First-principles data

According to r2SCAN, CaCrBr₆ (R3̄) has a formation energy of -1.40 eV per atom.